Simulation summary

Formula & System & Functional & Remark & Result \\
\hline
clean β-Ga$_{2}$O$_{3}$(010) & reaction GaCl3(N2H4)2* + 3 H* (on O) → Ga vacancy holding 3 H + GaCl3(N2H4)2(g) at a top Ga atom (originally bonded to 3 O), 1.37 nm² supercell & ωB97M-V//r2SCAN+rVV10 & not checked against measurements; a state may be metastable; the surface is metastable, as it has a lower form & desorption energy of the etch product 4.19 eV \\
α-quartz SiO$_{2}$ & nitrogen-zirconium pair ($\mathrm{N_{O}}$–$\mathrm{Zr_{Si}}$), defect charge of +1 & r²SCAN & such values missed their lab check & initial-state O 1s binding-energy shift from the perfect crystal (one atom 3.8 Å from the defect's centre) 0.41 eV; initial-state Si 2p binding-energy shift from the perfect crystal (one atom 4.1 Å from the defect's centre) 1.60 eV; initial-state Si 2p binding-energy shift from the perfect crystal (one atom 4.3 Å from the defect's centre) 1.28 eV; initial-state O 1s binding-energy shift from the perfect crystal (one atom 4.6 Å from the defect's centre) 1.15 eV; initial-state O 1s binding-energy shift from the perfect crystal (one atom 5.5 Å from the defect's centre) 1.23 eV \\
reaction cyclo[CCHCH$_{2}$CHCHCHCHCH]* → cyclo[CCCH$_{2}$CHCHCHCHCH]* + H* on Al/Cu-terminated θ-CuAl$_{2}$(101) & - & harmonic transition-state theory on RPBE//rev-vdW-DF2 & - & log10 of the forward rate constant in s⁻¹ (200 °C) 3.9; log10 of the forward rate constant in s⁻¹ (300 °C) 5.5; log10 of the forward rate constant in s⁻¹ (400 °C) 6.7; log10 of the backward rate constant in s⁻¹ (300 °C, per site at unit coverages) 4.9 \\
GaN(10-10) (clean surface) & surface Ga atom (bonded to 3 N, and to Cl of the adsorbate; 0.1 Å above the adsorbate-free surface's top heavy atom) beside reacted Cl2 (split into Cl (on N) and Cl (on Ga)), areal coverage of 1.01 per square nanometer & HSE06 ΔSCF on r2SCAN+rVV10 geometries & its lab check passed, but had no case like this; other products may be lower & core-level Ga 2p3/2 binding-energy shift (relative to the substrate's own line) 0.79 eV \\